Computed values

r²SCAN+rVV10 gives the (100) facet of HoRbP2O7 [No. 14] a surface formation energy of 0.77 J m⁻².

HSE gives thallium magnesium fluoride (Tl3Mg2F7) [No. 139] a theoretical Eg (direct) of 4.64 eV.

HSE predicts that Nd3N2SeBr [No. 62] (remark: 4f levels left out) has a theoretical band gap of 1.91 eV.

r²SCAN predicts that ruthenium iridium boride (Ru2IrB2) [No. 127] has an enthalpy of formation of -0.12 eV per atom.

r²SCAN gives intermetallic Mn3Co2 [No. 213] a volume of 12.9 Å³/atom.

band alignment in G0W0 (on r²SCAN's bands) predicts that the (110) facet of orthorhombic perovskite bismuth indate [No. 33] (remark: about 0.7 eV less on a face of like energy; a learned potential puts a cut that couldn't be used 0.13 J/m² lower) has a G0W0 conduction band offset relative to GaAs for the most stable surface of 2.12 eV.

r²SCAN predicts that the (010) surface of YRu2RhB2 [Cmmm] has a work function of 3.41 eV.

r²SCAN gives K2SiN2 [No. 72] a volume of 16.4 Å³/atom.

r²SCAN gives the (110) facet of aluminum tin oxide (Al2SnO5) [No. 63] a surface formation energy of 1.14 J m⁻².

r²SCAN+rVV10 predicts that the (111) facet of CdTl2Br2Cl2 [No. 40] has a surface formation energy of 0.24 J m⁻².

r²SCAN gives Mn4GeP [No. 62] a magnetization M of 0.27 μB/atom.

r²SCAN gives the (100) surface of Ti3AlN [Pm-3m] (remark: on the TiAl side of (100), with the saddle 0.31 eV below the gas) an energy barrier for dissociating gaseous H2O on the surface (r²SCAN) of 0.00 eV.